Calculated properties

| Crystal | System | Method | Remark | Result |
|---|---|---|---|---|
| tetragonal Hf0.5Zr0.5O2 in P42/nmc with non-compensating O vacancies at 3.12% of the O sites | on a (111) polar-phase template at 0% epitaxial strain, in its own energetically favored orientation, one Hf16Zr16O62 quasirandom configuration | DFT (r2SCAN) | the same calculation in r2SCAN+rVV10 missed its lab check | tr(ε^S)/3 (static, relative) 75.4; out-of-plane static dielectric constant (constant strain, fourfold axis ~55° from the surface normal) 85.6; lowest principal low-frequency permittivity at constant strain, electronic plus ionic 18.0; intermediate principal value of the clamped static dielectric tensor 86.5; highest principal static relative permittivity at constant strain 121.7 |
| perovskite SrTiO3 with 3 Sr replaced by Ba in a supercell of 4 formula units | lowest arrangement found, (001) film at 0% biaxial strain, space group Pm, pseudocubic axes a ≤ b, single domain at 0 K and fixed strain | r2SCAN+rVV10 with PBEsol's Born charges and ε∞ | this method missed its lab check; functionals disagree over twofold along one direction; for one orientation of the dopants; the cell is polar, so this may be a frozen ferroelectric's response; omits the quantum motion that keeps real SrTiO3 non-polar | average static dielectric constant 70.3; total (electronic + ionic) out-of-plane dielectric constant 70.4; static relative permittivity along the a axis 70.3; static dielectric tensor component ε_bb 70.3; static permittivity parallel to the c axis 70.3 |
| Er-doped m-Hf0.5Zr0.5O2 (P21/c), 6.25 cat% Er, with 1.56% compensating O vacancies | on a (001) polar-phase template at +2% epitaxial strain, in its own energetically favored orientation, one Hf15Zr15Er2O63 quasirandom configuration | DFT (r2SCAN) | not checked against measurements | tr(ε^S)/3 (static, relative) 18.5; clamped static ε_⊥ with the long axis and the twofold axis in-plane 20.6; ε_∞ (mean) 4.61; lowest principal low-frequency permittivity at constant strain, electronic plus ionic 16.0; intermediate principal value of the clamped static dielectric tensor 18.8; highest principal static relative permittivity at constant strain 20.7 |
| Pca2₁ Hf0.5Zr0.5O2 with 3.12% Ca on cation sites, compensated by vacancies on 1.56% of O sites | (111) film, in-plane biaxial strain -1%, a single quasi-random Zr16Hf15CaO63 configuration | DFT (PBEsol) | not checked against measurements | tr(ε^S)/3 (static, relative) 23.7; static relative permittivity ε_r along the film normal at constant strain 24.8; ε_∞ (mean) 5.26; static dielectric constant along the long a axis at fixed strain 20.7; low-frequency dielectric constant along [010], clamped cell 25.3; static dielectric tensor component ε_33 at fixed strain, with 3 along the polar axis c 25.2 |
| tetragonal (P42/nmc) Hf0.5Zr0.5O2 with Ce on 9.38% of the cation sites | stress-free, one quasi-random Zr15Hf14Ce3O64 cell | DFT (PBEsol) | the same calculation in r2SCAN+rVV10 missed its lab check; functionals disagree widely | tr(ε^S)/3 (static, relative) 54.9; lowest principal low-frequency permittivity at constant strain, electronic plus ionic 22.2; intermediate principal value of the clamped static dielectric tensor 63.5; highest principal static relative permittivity at constant strain 79.0 |
| t-phase ZrO2 (space group P42/nmc) | in-plane lattice fixed to the polar phase's (101) plane at 0% biaxial strain, most stable orientation of this phase | r2SCAN+rVV10 | this method missed its lab check | tr(ε^S)/3 (static, relative) 47.5; out-of-plane static dielectric constant (constant strain, fourfold axis ~45° from the surface normal) 40.6; lowest principal low-frequency permittivity at constant strain, electronic plus ionic 18.1; intermediate principal value of the clamped static dielectric tensor 60.8; highest principal static relative permittivity at constant strain 63.7 |
| polar orthorhombic ZrO2 (Pca2₁) with N on 6.25% of anion sites, charge-compensated by vacancies on 3.12% of O sites | supercell of Zr32O58N4, σ_ij = 0 for all components | DFT-LDA | the polar phase is strongly distorted; a more distorted form of the stress-free polar phase is lower | tr(ε^S)/3 (static, relative) 28.6; static dielectric constant along the long a axis at fixed strain 22.4; low-frequency dielectric constant along [010], clamped cell 29.9; static dielectric tensor component ε_33 at fixed strain, with 3 along the polar axis c 33.4 |
| polar orthorhombic Hf0.5Zr0.5O2 (Pca2₁) with N on 9.38% of anion sites, charge-compensated by vacancies on 4.69% of O sites | stress-free, Hf16Zr16O55N6 SQS supercell, one configuration | DFT-LDA | the polar phase is strongly distorted; a more distorted form of the stress-free polar phase is lower | tr(ε^S)/3 (static, relative) 26.4; static dielectric constant along the long a axis at fixed strain 22.3; low-frequency dielectric constant along [010], clamped cell 26.1; static dielectric tensor component ε_33 at fixed strain, with 3 along the polar axis c 30.6 |
| BaTiO3 (perovskite, 8 f.u.) with Ti-for-Ba substitution (×1) and Ba vacancy (×1) | 0 K clamped monodomain response, lowest-energy atomic arrangement found, zero-stress geometry in Pm, axes a_pc ≤ b_pc ≤ c_pc | DFT-LDA | the same calculation in r2SCAN+rVV10 missed its lab check; the cell is polar, so this may be a frozen ferroelectric's response | average static dielectric constant 44.4; static relative permittivity along the a axis 69.6; static dielectric tensor component ε_bb 47.2; static permittivity parallel to the c axis 16.6 |
| oxygen-deficient, lanthanum-doped ZrO2 in the tetragonal P42/nmc structure (compensating vacancies on 3.12% of O sites, dopants on 12.5% of cation sites and filling one by one the adjacent cation layers stacked along b of the polar cell) | supercell of Zr28La4O62, σ_ij = 0 for all components | hybrid DFT (HSE06) | the same calculation in r2SCAN+rVV10 missed its lab check; the tetragonal cell is distorted, and is tetragonal only on average | tr(ε^S)/3 (static, relative) 28.2; lowest principal low-frequency permittivity at constant strain, electronic plus ionic 23.9; intermediate principal value of the clamped static dielectric tensor 29.1; highest principal static relative permittivity at constant strain 31.5 |
| (111)-stacked superlattice of MgO and BeO, both in the sodium chloride structure | alternating slabs of 5 and 1 cation planes, no applied stress, C2/m, pseudocubic basis (a ≤ b ≤ c), constant-strain value for one domain at 0 K | r2SCAN+rVV10 with PBEsol's Born charges and ε∞ | not checked against measurements; r2SCAN+rVV10 misses the rise in permittivity seen in real (Be,Mg)O films | average static dielectric constant 9.68; static ε_r normal to the layers 8.76; static relative permittivity along the a axis 9.08; static dielectric tensor component ε_bb 9.22; static permittivity parallel to the c axis 10.7 |
| (110)-oriented TiO2/ZrO2 superlattice in the rutile structure | single-domain P-1 phase at 0 K, repeating sequence of 2 and 1 cation layers, strain clamped at the stress-free state, undistorted rutile axes with a ≤ b | DFT-LDA | the same calculation in r2SCAN+rVV10 missed its lab check; the rutile cell can't hold a distortion that may lower it; undoped rutile TiO2 comes out much too soft | average static dielectric constant 80.6; static ε_r normal to the layers 79.1; static relative permittivity along the a axis 54.7; static dielectric tensor component ε_bb 62.1; static permittivity parallel to the c axis 125 |
| defective SrTiO3 in the perovskite structure with 1 Sr vacancy and 2 Ti-site Ta per 8 f.u. | 0 K clamped monodomain response, lowest-energy atomic arrangement found, zero-stress geometry in P2, axes a_pc ≤ b_pc ≤ c_pc | r2SCAN+rVV10 with PBEsol's Born charges and ε∞ | this method missed its lab check; the cell is polar, so this may be a frozen ferroelectric's response; omits the quantum motion that keeps real SrTiO3 non-polar | average static dielectric constant 207; static relative permittivity along the a axis 271; static dielectric tensor component ε_bb 290; static permittivity parallel to the c axis 58.2 |
| monoclinic (P21/c) HfO2 with La on 12.5% of the cation sites and compensating vacancies on 3.12% of the O sites, with the dopants clustered on neighbouring sites | supercell of Hf28La4O62, σ_ij = 0 for all components | DFT (PBEsol) | - | tr(ε^S)/3 (static, relative) 21.6; lowest principal low-frequency permittivity at constant strain, electronic plus ionic 18.3; intermediate principal value of the clamped static dielectric tensor 21.8; highest principal static relative permittivity at constant strain 24.6 |
| Pca2₁ ZrO2 with 6.25% Y on cation sites, compensated by vacancies on 1.56% of O sites | stress-free, Zr30Y2O63 SQS supercell, one configuration | r2SCAN+rVV10 | - | tr(ε^S)/3 (static, relative) 25.3; ε_∞ (mean) 4.97; static dielectric constant along the long a axis at fixed strain 21.2; low-frequency dielectric constant along [010], clamped cell 26.3; static dielectric tensor component ε_33 at fixed strain, with 3 along the polar axis c 28.3 |
| tetragonal (P42/nmc) HfO2 with Gd on 6.25% of the cation sites and compensating vacancies on 1.56% of the O sites | clamped to the polar phase's (111) plane at -3% biaxial strain, in its own lowest orientation, one quasi-random Hf30Gd2O63 cell | r2SCAN+rVV10 | this method missed its lab check; the tetragonal cell is distorted, and is tetragonal only on average | tr(ε^S)/3 (static, relative) 23.4; out-of-plane static dielectric constant (constant strain, fourfold axis ~55° from the surface normal) 24.5; lowest principal low-frequency permittivity at constant strain, electronic plus ionic 16.3; intermediate principal value of the clamped static dielectric tensor 25.4; highest principal static relative permittivity at constant strain 28.5 |
| Pca2₁ Hf0.5Zr0.5O2 with 6.25% Mg on cation sites, compensated by vacancies on 3.12% of O sites | stress-free, Hf15Zr15Mg2O62 SQS supercell, one configuration | DFT (r2SCAN) | - | tr(ε^S)/3 (static, relative) 23.5; static dielectric constant along the long a axis at fixed strain 20.0; low-frequency dielectric constant along [010], clamped cell 24.4; static dielectric tensor component ε_33 at fixed strain, with 3 along the polar axis c 26.1 |
| polar o-Hf0.5Zr0.5O2 with 18.8% of the cations replaced by Ti | stress-free, Hf13Zr13Ti6O64 SQS supercell, one configuration | hybrid DFT (HSE06) | - | tr(ε^S)/3 (static, relative) 30.2; static dielectric constant along the long a axis at fixed strain 22.8; low-frequency dielectric constant along [010], clamped cell 32.7; static dielectric tensor component ε_33 at fixed strain, with 3 along the polar axis c 35.1 |
| a (111) superlattice of perovskite SrTiO3 and LaScO3 | 2 and 2 cation planes in turn, stress-free, space group P1, pseudocubic axes a ≤ b ≤ c, single domain at 0 K and fixed strain | r2SCAN+rVV10 with PBEsol's Born charges and ε∞ | this method missed its lab check; the cell is polar, so this may be a frozen ferroelectric's response; omits the quantum motion that keeps real SrTiO3 non-polar | average static dielectric constant 48.3; static ε_r normal to the layers 49.9; static relative permittivity along the a axis 48.4; static dielectric tensor component ε_bb 47.3; static permittivity parallel to the c axis 49.1 |
| rutile-type TiO2 with 1 Zr substituted for Ti per 8 formula units | coherent (001) film at -2% biaxial strain, one C2/m domain, ideal rutile axes chosen so that a ≤ b, 0 K, strain held constant | r2SCAN+rVV10 with PBEsol's Born charges and ε∞ | this method missed its lab check; functionals disagree on whether it's polar; undoped rutile TiO2 comes out much too soft | average static dielectric constant 222; total (electronic + ionic) out-of-plane dielectric constant 305; static relative permittivity along the a axis 181; static dielectric tensor component ε_bb 181; static permittivity parallel to the c axis 305 |
| polar o-ZrO2 with 6.25% of the cations replaced by Si | (111) film, in-plane biaxial strain 0%, a single quasi-random Zr30Si2O64 configuration | DFT (r2SCAN) | not checked against measurements; the polar phase is strongly distorted | tr(ε^S)/3 (static, relative) 27.6; static relative permittivity ε_r along the film normal at constant strain 27.7; ε_∞ (mean) 4.90; static dielectric constant along the long a axis at fixed strain 20.2; low-frequency dielectric constant along [010], clamped cell 30.9; static dielectric tensor component ε_33 at fixed strain, with 3 along the polar axis c 31.9 |
| tetragonal P42/nmc HfO2 with Ce substituting 6.25% of the cations | on a (111) polar-phase template at -2% epitaxial strain, in its own energetically favored orientation, one Hf30Ce2O64 quasirandom configuration | r2SCAN+rVV10 | this method missed its lab check; the tetragonal cell is distorted, and is tetragonal only on average | tr(ε^S)/3 (static, relative) 23.3; out-of-plane static dielectric constant (constant strain, fourfold axis ~55° from the surface normal) 19.5; lowest principal low-frequency permittivity at constant strain, electronic plus ionic 16.3; intermediate principal value of the clamped static dielectric tensor 22.8; highest principal static relative permittivity at constant strain 30.7 |
| Pca2₁ ZrO2 with Mg on 3.12% and W on 3.12% of the cation sites | stress-free, Zr30MgWO64 SQS supercell, one configuration | DFT (PBEsol) | - | tr(ε^S)/3 (static, relative) 27.1; static dielectric constant along the long a axis at fixed strain 23.1; low-frequency dielectric constant along [010], clamped cell 29.4; static dielectric tensor component ε_33 at fixed strain, with 3 along the polar axis c 28.7 |
| RP-phase Sr4Ti3O10 | (001) film at +1% biaxial strain, space group Fmm2, the ideal Ruddlesden-Popper cell's axes a ≤ b, single domain at 0 K and fixed strain | r2SCAN+rVV10 with PBEsol's Born charges and ε∞ | this method missed its lab check; functionals disagree on whether it's polar; the cell is polar, so this may be a frozen ferroelectric's response | average static dielectric constant 242; total (electronic + ionic) out-of-plane dielectric constant 33.6; static relative permittivity along the a axis 346; static dielectric tensor component ε_bb 346; static permittivity parallel to the c axis 33.6 |